rev-vdW-DF2//r2SCAN+rVV10 run on initially bare ZrN(100) with 2.4 N per nm² removed and 3 F put in place of each, removal of one surface atom as ZrF(g), cell area 0.84 nm² (remark: not checked against measurements; an upper bound) finished: energy required for removal at the least strongly held site found, any ligands being taken from the surface = 8.22 eV
r2SCAN+rVV10 run on rearranged form of bare C54-TiSi2(001), after adsorbing 11.5 Br per nm², removal of one surface atom as TiBr3(g), 1.57 nm² cell (remark: not checked against measurements; a rebuilt layer, which a real surface needn't reach; an upper bound) finished: energy required for removal at the least strongly held site found, any ligands being taken from the surface = 1.85 eV